Simulation summary

compound	symmetry	case	functional	remark	result
clean Mo(110) surface	-	HfCl4 adsorbed on a full inhibitor layer of 3-hexyne (bound by hexyne → C6H9* + ½ H2; 3.3 per nm²), less one molecule per cell,, 1.54 nm² cell	transition-state theory on r2SCAN+rVV10	not checked against measurements; it binds more strongly between the inhibitors; with estimated vibrations	Arrhenius activation energy of molecular desorption (250 °C) 0.43 eV; log10 of the prefactor of molecular desorption in s⁻¹ (250 °C) 16.5; log10 of the rate constant of molecular desorption in s⁻¹ (150 °C) 11.3; log10 of the rate constant of molecular desorption in s⁻¹ (250 °C) 12.3; log10 of the rate constant of molecular desorption in s⁻¹ (350 °C) 13.0
rutile SnO2	-	silicon substitutional on tin (Si_Sn)	r2SCAN with HSE06 band edges	-	highest stable charge 1 e; lowest stable charge 0.00 e
amorphous multicomponent oxide with In, Ga and Zn cations in a mole ratio of 4:2:3	-	O atom (bonded to 1 In, 1 Ga and 2 Zn; 3.03 Å from the defect) at interstitial H (charge -1; as H on metal; nearest metals Ga at 1.6 Å, Zn at 2.0 Å, In at 2.7 Å, Zn at 3.0 Å and Zn at 3.3 Å)	HSE06 on r2SCAN geometries	such values missed their lab check; a learned potential made the glass; usually not the lowest form at this charge	quadrupole coupling C_Q of ¹⁷O -2.30 MHz
OH-terminated amorphous HfO2 (6.7 OH nm⁻²)	-	reaction [C6H6N]* + HfCp2Cl2 → Cl* + [C6H6N]Hf(C5H5)2Cl (HfCp2Cl2 = dichlorobis(cyclopentadienyl)hafnium) at a full inhibitor layer of aniline (bound by aniline + OH* → C6H6N* + H2O; 4.2 per nm²), less one molecule per cell,, 1.19 nm² cell, gas at 10 Pa	transition-state theory on HSE06-D3(BJ)//r2SCAN+rVV10	not checked against measurements; one patch of a glass that a learned potential made; with estimated vibrations	Arrhenius activation energy of desorption of the gaseous product (250 °C) 1.39 eV; log10 of the rate constant of desorption of the gaseous product in s⁻¹ (250 °C) 4.5
amorphous Ga-Zn-O with Ga:Zn = 5:1	-	Ga atom (neighbours O at 1.83, 1.85, 1.87 and 1.89 Å; nearest metal Ga at 3.07 Å; 4.64 Å from the defect) at an O vacancy (charge +1; the missing O was bonded to 3 Ga; nearest metals Ga at 1.8 Å, Ga at 1.9 Å, Ga at 2.5 Å, Zn at 3.1 Å and Ga at 3.4 Å)	LAK on r2SCAN geometries	not checked against measurements; a learned potential made the glass; the isotropic part lacks core polarization; this form is never the stable one in HSE06	isotropic ⁶⁹Ga hyperfine coupling 55.7 MHz; principal ⁶⁹Ga hyperfine value (smallest in size) 52.5 MHz; principal ⁶⁹Ga hyperfine value (middle in size) 52.6 MHz; principal ⁶⁹Ga hyperfine value (largest in size) 62.1 MHz
cubic Al	Fm-3m, no. 225	pair of hydrogen interstitials, 108-site supercell, 4.00 Å apart, sharing no host neighbours, each H beside 4 Al	r2SCAN	not checked against measurements	binding energy (positive if they attract) 0.006 eV
silanol-terminated alpha-quartz SiO2 (0001) surface (9.7 geminal OH/nm²) after a HCl uptake of 2.8 molecules/nm²	-	1.44 nm² cell	RPBE//r2SCAN+rVV10	-	shift of the vacuum level from the unmodified surface (against the potential deep in the slab) 0.49 eV
electron-induced dipolar dissociation of gaseous MoF3(NH2) into F⁻ and MoF2(NH2)⁺	-	-	ωB97M-V//ωB97X-D3(BJ)	not checked against measurements	thermochemical threshold energy at 0 K 9.66 eV
single Ca vacancy at the Ca-terminated (111) surface of C15 Al2Ca	-	top atoms shifted to the lowest form found in the cut's own cell	r2SCAN + transition-state theory with r2SCAN vibrations	this method missed its lab check on pure metals' adatoms; this form of the face wouldn't be stable in equilibrium	log10 of the defect's own diffusion coefficient in cm²/s at 300 °C -6.6
reaction Rh(CH3NC(CH2)NCH3)* → Rh* + CH3NC(CH2)NCH3* on Si-terminated MnP-type RhSi(011) (axes b < a < c)	-	-	harmonic transition-state theory on RPBE//rev-vdW-DF2	no saddle was found on the path	log10 of the forward rate constant in s⁻¹ (200 °C) 6.2; log10 of the forward rate constant in s⁻¹ (300 °C) 7.7; log10 of the forward rate constant in s⁻¹ (400 °C) 8.7; log10 of the backward rate constant in s⁻¹ (300 °C, per site at unit coverages) 13.1
TiBe	Pm-3m	r2SCAN structure	PBEsol	-	ballistic conductance per area (across the (001) plane) 0.225 ×10¹⁵ S/m²; ballistic conductance per area (across the (110) plane) 0.228 ×10¹⁵ S/m²; ballistic conductance per area (across the (111) plane) 0.228 ×10¹⁵ S/m²
pristine RuAl (110) facet	-	surface Ru atom (bonded to H, 6 Al and 4 Ru, and to Si of the adsorbate; 0.1 Å above the adsorbate-free surface's top heavy atom; one of 4 alike) beside reacted Si2H6 (split into 2 × SiH (on Ru) and 4 × H (on Ru)), coverage 1.00 per nm²	PBEsol ΔSCF on r2SCAN+rVV10 geometries	its lab check passed, but had no case like this; its calibration, in a metal, may not carry over; other products may be lower	core-level Ru 3d5/2 binding energy (from the Fermi level, calibrated to one measured line) 279.01 eV
gas-phase reaction Ru(PhEt)(C4H6) → Ru(PhEt) + butadiene	-	C4H6: butadiene, PhEt: ethylbenzene	a collision-limit estimate on ωB97M-V//PBE0-D3(BJ)	not checked against measurements; unsure, as CCSD(T) disagrees	log10 of an upper bound on the high-pressure rate constant in s⁻¹ (200 °C) -16.3; log10 of an upper bound on the high-pressure rate constant in s⁻¹ (300 °C) -9.8; log10 of an upper bound on the high-pressure rate constant in s⁻¹ (400 °C) -5.2
AlF3 (amorphous)	-	reaction Al(CH3)* + 2 F* → Al vacancy + AlF2(CH3)(g) at a top Al atom (originally bonded to 5 F), 1.39 nm² cell	HSE06-D3(BJ)//r2SCAN+rVV10	not checked against measurements; one site of one small amorphous model	desorption energy of the etch product 3.76 eV
cubic GaAs	F-43m, no. 216	substitutional S on the As site at the (111) extrinsic stacking fault, charge +1, relative to its site in the bulk on the polar fault's lower-energy side	HSE06 on r2SCAN geometries (VASP)	not checked against measurements; uncertain by about 0.005 eV from the potential step across the fault	site energy (1.2 Å from the fault's middle towards the cation face, in cubic stacking) -0.001 eV; site energy (2.0 Å from the fault's middle towards the anion face, in hexagonal stacking) -0.018 eV; site energy (4.5 Å from the fault's middle towards the cation face, in hexagonal stacking) -0.018 eV
adsorbate-free monoclinic WO3(001) surface	-	ordered monolayer of the thiol C12H23F3S (R-SH → RS* + H*, R = 12,12,12-trifluorododecyl, H* on a surface anion), 1.84 molecules per nm², 1 per cell	rev-vdW-DF2	this kind of calculation missed its lab check; protons moved, so the layer isn't quite the equation's product	monolayer thickness (from the uncoated surface's top atom to the molecules', not counting H) 6.6 Å
two-atom system of uncharged K and Tl in free space	-	lowest electronic state found, relative to the separate atoms	scalar-relativistic LDA	not checked against measurements; lacks spin-orbit coupling, which matters here	interaction energy (1 Å apart) 175.4 eV; interaction energy (1.1 Å apart) 116.9 eV; interaction energy (1.2 Å apart) 79.20 eV; interaction energy (1.3 Å apart) 54.21 eV; interaction energy (1.4 Å apart) 37.41 eV; interaction energy (1.5 Å apart) 25.98 eV
hexagonal Zr4Al3	P6/mmm, no. 191	stoichiometric crystal	PBEsol + transition-state theory with r2SCAN vibrations	the same calculation in r2SCAN missed its lab check on diffusion in compounds; leaves out a mechanism that could be faster; a lower path may exist	Arrhenius activation energy at 300 °C of the net-transport (not tracer) diffusivity of Al (along c) 5.07 eV; log10 of the net-transport (not tracer) diffusivity of Al in cm²/s at 100 °C (along c) -66.5; log10 of the net-transport (not tracer) diffusivity of Al in cm²/s at 300 °C (along c) -42.7; log10 of the net-transport (not tracer) diffusivity of Al in cm²/s at 400 °C (along c) -36.0
bond scission in CH3C* to give CH3* and a carbon adatom on the Si-terminated IrSi(011) facet (axes ordered b < a < c)	-	-	optB88-vdW//rev-vdW-DF2	not checked against measurements	reaction energy (each species adsorbed separately) 0.60 eV
Cl-covered Si(100) at 5.1 Cl atoms/nm², starting from the clean p(2×2) buckled-dimer surface	-	removal of one surface atom as SiCl4(g), 1.18 nm² cell	rev-vdW-DF2//r2SCAN+rVV10	not checked against measurements; an upper bound	removal energy (at the easiest site found, with any ligands taken from the surface) 5.34 eV
HCOOH adsorbed on TiN(111), with a full layer of O in the places of the next N	-	coverage 1.08 per nm², intact	r2SCAN+rVV10	an idealized termination; at best metastable, as a reacted form is lower in r2SCAN+rVV10; a bond of the surface opens	shortest bond from adsorbate O to surface Ti 2.00 Å; shortest hydrogen bond (O-H···O, from the adsorbate's H to the acceptor) 1.57 Å; largest change in C-O bond length on adsorption -0.065 Å; largest change in O-H bond length on adsorption 0.056 Å; largest change in C-H bond length on adsorption -0.007 Å
undercoordinated O with one Al neighbor near the interface of amorphous Al2O3 on monolayer MoS2	-	0.3 Å into the amorphous Al2O3 from interface 2, Fermi level at the VBM of monolayer MoS2, against H2 molecules	HSE06+D3(BJ)	one site in one model; includes a wider rearrangement of the stack; the carrier is trapped on other atoms nearby; not converged with the cell's size; not checked against measurements	formation energy from the H-passivated site (charge 0) 2.71 eV
O interstitial defect in amorphous Ga2O3	-	charge -1, with O bonded to Ga at 1.89 Å, Ga at 1.92 Å	r2SCAN	a learned potential made the glass	Bader charge of that O -0.93 e
HfO2 on Si(001)	-	O atom (bonded to 3 Hf at 2.06 to 2.15 Å; 3.7 Å from the defect's centre; 2.6 Å into the amorphous HfO2 from the interface) at an O vacancy (charge 0; 4.2 Å into the amorphous HfO2 from the interface) in a stack	HSE06	one small model of the interface	intrinsic-atomic-orbital (IAO) charge of O (ground state) -0.77 e
Si dangling bond (backed by two N and one O) with added F near the interface of Si4O5N2 on Si(001)	-	1.9 Å into the amorphous Si4O5N2 from interface 1	HSE06	one site in one model; shallow levels aren't counted; a lower structure may be missing	stable charge across the gap of Si 0.00 e
the fcc Al(111) / Si-terminated fluorite CoSi2(111) junction	-	listed from the bottom up, matched at 7:4 surface cells, strained by up to 0.3%, each crystal's close-packed rows turned from the last one's by 19°	r2SCAN	this method missed its lab check; an idealized interface	work of adhesion (between the lower Al and the upper CoSi2) 1.94 J/m²
4H-SiC	P6_3mc, no. 186	hydrogen-chlorine pair (H_i–Cl_C), 4H polytype, charge -1, C1 but nearly Cs symmetry, local vibrational mode: the highest of 3, mainly a stretch of Si-H	RPBE at r2SCAN's lattice	-	harmonic wavenumber 2102 cm-1
aqueous cleavage of the Si-O bond of Si(OPO(OH)2)(OSiH3)2-OSiH3 (a cluster model of SiO2) by HF with H3O⁺	-	3 further explicit waters, etchant at 1 mol/L, its parts already together, associative path	ωB97M-V/SMD//B3LYP-D4	this method missed its lab check	Gibbs energy of the product complex relative to the separated reactants (25 °C) -5.1 kJ/mol
bare Cu(111)	-	(cyclopentadienyl)tris(dimethylamido)hafnium adsorbed on a full inhibitor layer of pyridine (bound by pyridine → C5H4N* + ½ H2; 4.7 per nm²), 1.48 nm² cell	r2SCAN+rVV10	not checked against measurements	molecular adsorption energy (negative if bound) -0.65 eV
rhombohedral GeTe	-	manganese interstitial defect (Mn_i), in the growth that favours it most, with chemical potentials relative to the elements of -1.23 eV for Mn	r2SCAN+rVV10 with HSE06 band edges	a lower state may be missing; not checked against measurements	formation energy with Fermi level at valence band top (charge +2) 1.34 eV; formation energy with Fermi level at valence band top (charge +1) 1.68 eV; formation energy with Fermi level in mid gap 2.04 eV
Ir(111) clean surface	-	reaction H2O → OH* + H* (dissociative adsorption), 1.02 nm² cell	r2SCAN+rVV10	not checked against measurements	adsorption energy before reaction (negative if bound) -0.65 eV; reaction energy (from the separated reactants to the product) -0.20 eV; reaction energy (from the separated reactants to the product, at the best site found) -0.32 eV
OH-terminated amorphous Al2O3 (7.2 OH nm⁻²)	-	reaction OH* + AcOH → OAc* + H2O (AcOH = acetic acid), 1.11 nm² cell	rev-vdW-DF2//r2SCAN+rVV10	not checked against measurements; one patch of a glass that a learned potential made; the slab has a lower form	reaction energy (from the separated reactants to the adsorbed products) -0.88 eV